Calculated properties

## SiH3CH3_ad on the NiSi(111) facet terminated by both Ni and Si and already bearing CH3 at a surface density of 5.2 nm⁻², 1.16 nm² surface supercell
RPBE//rev-vdW-DF2 results
remark: the same calculation in rev-vdW-DF2 missed its lab check on clean surfaces
ΔE_ads (negative for stable adsorption): 0.15 eV
adsorption energy difference from the bare surface (positive if weaker): 0.00 eV

## Al(CH3)2Cl_ad on the RhAl(110) facet terminated by both Al and Rh and already bearing CH3 at a surface density of 7.9 nm⁻², 1.01 nm² surface supercell
r2SCAN+rVV10//rev-vdW-DF2 results
remark: the same calculation in rev-vdW-DF2 missed its lab check on clean surfaces
ΔE_ads (negative for stable adsorption): -0.73 eV

## Ti(OiPr)4 adsorbed on fluorinated monoclinic ZrO2(-111), with 18.0 F per nm², undissociated, 0.56 molecules/nm²
RPBE-D3//r2SCAN+rVV10 results
remark: not checked against measurements; the surface is metastable, as it has a lower form; a bond of the surface opens
binding energy to the surface (negative if bound): -1.65 eV

## Co(CO)3(NO) adsorbed on Si-terminated CoSi2(111) precovered with 3.6 CO per nm², 1.12 nm² cell
rev-vdW-DF2 results
remark: this method missed its lab check on clean surfaces
ΔE_ads (negative for stable adsorption): -0.56 eV

## AlBr2I on Al-terminated ZrAl3(110) with the ZrAl₃-type (D0₂₃) structure
optB88-vdW//rev-vdW-DF2 results
remark: the same calculation in rev-vdW-DF2 missed its lab check
ΔE_ads (negative for stable adsorption): -2.43 eV
formation energy w.r.t. Al(s) + HBr(g) + HI(g) + H2(g): -5.59 eV

## Mo(C6H6)2 on the 2×1 Si(100) surface, each dimer half OH- and half H-terminated, with the OH ends all on one side of the row, undissociated, 0.85 molecules/nm²
rev-vdW-DF2//r2SCAN+rVV10 results
remark: not checked against measurements; the surface is metastable, as it has a lower form
binding energy to the surface (negative if bound): -0.80 eV

## C6H6-precovered Mo(110) (1.7 C6H6 per nm²) with adsorbed NO, 1.75 nm² surface supercell
rev-vdW-DF2 results
remark: this method missed its lab check on clean surfaces
ΔE_ads (negative for stable adsorption): -3.97 eV

## Al(CH3)2Cl_ad on the CoAl(110) facet terminated by both Al and Co and already bearing CO at a surface density of 6.6 nm⁻², 0.91 nm² surface supercell
RPBE//rev-vdW-DF2 results
remark: the same calculation in rev-vdW-DF2 missed its lab check on clean surfaces
ΔE_ads (negative for stable adsorption): 0.20 eV

## Ir(C2H4)2(acetylacetonato) complex on Ir(211) pre-dosed with 7.7 CO per nm², 1.82 nm² cell, acac: acetylacetonate
optB88-vdW//rev-vdW-DF2 results
remark: the same calculation in rev-vdW-DF2 missed its lab check on clean surfaces
ΔE_ads (negative for stable adsorption): -1.15 eV

## H2O2 adsorbate on a fluorinated anatase TiO2(101) slab with 5.2 nm⁻² terminal F and 5.2 nm⁻² bridging F, undissociated, 0.86 molecules/nm²
rev-vdW-DF2//r2SCAN+rVV10 results
remark: not checked against measurements
binding energy to the surface (negative if bound): -0.29 eV

## OH adsorbed on AlN(10-10), with one NH2 on each top Al and one H on each top N, coverage 1.08 per nm², intact
rev-vdW-DF2//r2SCAN+rVV10 results
remark: not checked against measurements
binding energy to the surface (negative if bound): -1.25 eV

## Ru(acac)2(CO)2 adsorbed on Ru(10-15) precovered with 8.9 H per nm², 1.69 nm² cell, acac: acetylacetonate
RPBE//rev-vdW-DF2 results
remark: the same calculation in rev-vdW-DF2 missed its lab check on clean surfaces
ΔE_ads (negative for stable adsorption): 0.90 eV

## atomic Cl adsorbed on Si-terminated tetragonal WSi2(112) precovered with 7.2 N per nm², 1.24 nm² cell
rev-vdW-DF2 results
remark: this method missed its lab check on clean surfaces; the surface itself rearranges
ΔE_ads (negative for stable adsorption): -3.83 eV
adsorption energy difference from the bare surface (positive if weaker): -0.01 eV

## CoCp(CO)2 adsorbed on fluorinated bixbyite In2O3(111), with 3.4 bridging F per nm², undissociated, 0.56 molecules/nm²
HSE06-D3//r2SCAN+rVV10 results
remark: not checked against measurements
binding energy to the surface (negative if bound): -1.08 eV

## Si(OEt)4 adsorbed on bare In0.5Ga0.5As(110), coverage 0.51 per nm², intact
r2SCAN+rVV10 results
remark: this method missed its lab check; the alloy is an ordered stand-in
binding energy to the surface (negative if bound): -1.45 eV

## WF6/GaP(110) adsorption system with a bare substrate, undissociated, 0.80 molecules/nm²
HSE06-D3//r2SCAN+rVV10 results
remark: the same calculation in r2SCAN+rVV10 missed its lab check
binding energy to the surface (negative if bound): -0.76 eV

## RhF6 on Rh(111) with 23.8 preadsorbed B atoms per nm², 1.01 nm² surface supercell
r2SCAN+rVV10//rev-vdW-DF2 results
remark: the same calculation in rev-vdW-DF2 missed its lab check on clean surfaces; the surface itself rearranges; the layer rearranges into a lower form than its reference; an adsorbed state may be short-lived; the layer has a lower arrangement that the search missed; the slab's lower magnetic state isn't used
ΔE_ads (negative for stable adsorption): -7.82 eV

## octafluorocyclobutane adsorbed on hydroxylated wurtzite ZnO(0001), with 5.6 bridging OH per nm², coverage 0.92 per nm², intact
ωB97M-V//r2SCAN+rVV10 results
remark: not checked against measurements; the slab has an unscreened polarization field
binding energy to the surface (negative if bound): -0.54 eV

## Sn(NMe2)4 adsorbed on amorphous HfO2 with 6.7 F per nm², undissociated, 0.84 molecules/nm²
HSE06-D3//r2SCAN+rVV10 results
remark: not checked against measurements; one small patch, and a learned potential made the glass; the surface is metastable, as it has a lower form
binding energy to the surface (negative if bound): -2.90 eV

## SiHMe3 adsorbed on fluorinated rutile SnO2(110), with 4.7 terminal F and 4.7 bridging F per nm², undissociated, 0.78 molecules/nm²
r2SCAN+rVV10 in VASP results
remark: not checked against measurements; depends on the slab's thickness; at best metastable, as a reacted form is lower in r2SCAN+rVV10
binding energy to the surface (negative if bound): -0.54 eV

## SiH2Cl2 adsorbate on Si-terminated NbSi2(10-12) bearing 16.3 F atoms nm⁻², 1.53 nm² surface supercell
RPBE//rev-vdW-DF2 results
remark: the same calculation in rev-vdW-DF2 missed its lab check on clean surfaces; the surface itself rearranges; the layer rearranges into a lower form than its reference; it may split as it lands; may include a further rebuilding of the surface
ΔE_ads (negative for stable adsorption): 0.27 eV

## CH3 adsorbed on Si-terminated tetragonal MoSi2(112) precovered with 4.0 PF3 per nm², 1.24 nm² surface supercell
optB88-vdW//rev-vdW-DF2 results
remark: the same calculation in rev-vdW-DF2 missed its lab check on clean surfaces; the surface itself rearranges; the layer rearranges into a lower form than its reference; an adsorbed state may be short-lived; the layer has a lower arrangement that the search missed; the search may have missed a lower arrangement of the layer
ΔE_ads (negative for stable adsorption): -2.88 eV

## Cu(dmap)2 adsorbed on Al-terminated θ-CuAl2(001) precovered with 2.7 C2H5 per nm², 1.83 nm² cell, dmap: 1-dimethylamino-2-propoxide
optB88-vdW//rev-vdW-DF2 results
remark: the same calculation in rev-vdW-DF2 missed its lab check on clean surfaces; the surface itself rearranges; an adsorbed state may be short-lived
ΔE_ads (negative for stable adsorption): -5.11 eV

## O3 adsorbed on bare Ni(100), coverage 1.04 per nm², intact
vdW-DF2 results
remark: the same calculation in r2SCAN+rVV10 missed its lab check; at best metastable, as a reacted form is lower in r2SCAN+rVV10
binding energy to the surface (negative if bound): -3.80 eV

## Hdmap adsorbed on Al-terminated NiAl(100), Hdmap: 1-dimethylamino-2-propanol
optB88-vdW//rev-vdW-DF2 results
remark: the same calculation in rev-vdW-DF2 missed its lab check
ΔE_ads (negative for stable adsorption): -1.70 eV
E_f (vs. CH4(g), H2O(g), NH3(g), H2(g)): 2.78 eV

## AlMe2(OiPr) adsorbed on amorphous Al2O3 with 7.2 F per nm², undissociated, 0.90 molecules/nm²
ωB97M-V//r2SCAN+rVV10 results
remark: not checked against measurements; one small patch, and a learned potential made the glass; counts from the monomer, though the vapour can be largely dimers; the surface is metastable, as it has a lower form; a bond of the surface opens
binding energy to the surface (negative if bound): -2.83 eV

## H2 adsorbed on Si-terminated PtSi(011) (axes b < a < c) with 5.1 H per nm² adsorbed beforehand, 1.58 nm² surface supercell
r2SCAN+rVV10//rev-vdW-DF2 results
remark: the same calculation in rev-vdW-DF2 missed its lab check on clean surfaces
ΔE_ads (negative for stable adsorption): -0.06 eV

## BCl3 adsorbed on amorphous Ta2O5 with 4.7 OH per nm², coverage 0.79 per nm², intact
RPBE-D3//r2SCAN+rVV10 results
remark: not checked against measurements; one small patch, and a learned potential made the glass; the surface is metastable, as it has a lower form
binding energy to the surface (negative if bound): -1.40 eV

## SiFI3* on TiSi2(131) (C54 phase, Si/Ti termination, cell with a < b < c)
rev-vdW-DF2 results
remark: this method missed its lab check; an adsorbate has partly split; close to its periodic image, so may depend on the cell's size; some starts fell apart, so it may be short-lived
ΔE_ads (negative for stable adsorption): -2.65 eV
E_f (vs. HF(g), SiH4(g), HI(g), H2(g)): -5.81 eV

## α-cristobalite SiO2(101) with 4.9 Cl per nm² and adsorbed BCl3, undissociated, 0.61 molecules/nm²
HSE06-D3//r2SCAN+rVV10 results
remark: not checked against measurements
binding energy to the surface (negative if bound): -0.36 eV

## SiHCl3 adsorbed on Ni-terminated δ-Ni2Si(100) (axes b < a < c) precovered with 2.9 CH2CHCH2 per nm², 1.05 nm² cell
optB88-vdW//rev-vdW-DF2 results
remark: the same calculation in rev-vdW-DF2 missed its lab check on clean surfaces; the layer rearranges into a higher form than its reference, and a lower one may exist; a pose with a barely broken bond is lower; an adsorbed state may be short-lived
ΔE_ads (negative for stable adsorption): -0.74 eV

## N2H4 adsorbed on fluorinated β-Ga2O3(010), with 2.9 terminal F and 8.7 bridging F per nm², coverage 0.73 per nm², intact
rev-vdW-DF2//r2SCAN+rVV10 results
remark: not checked against measurements; the surface is metastable, as it has a lower form; a bond of the surface opens
binding energy to the surface (negative if bound): -2.08 eV